First-principles data

* Cd4SeTe3 in R3m, Ag substituting for Cd (site 3 of 4), 1 in 16: GGA-PBEsol ΔE_sub 1.43 eV
* hexagonal ordered FeSe0.5Te0.5 in P-6m2, No. 187, (11-20) face, film thickness 8.0 Å: WC net magnetic moment μ 1.77 Bohr magnetons per atom
* cubic ordered Sn0.375Si0.125Ge0.5 in P-43m, No. 215: r²SCAN a-axis lattice constant 5.978 Å
* tetragonal N2 Ta1 Ti2 W1 in P4mm, No. 99, (110) face, film thickness 4.3 Å: GGA-PBE density of states N(E) averaged over approximately EF ± 0.2 eV 0.753 states/eV per atom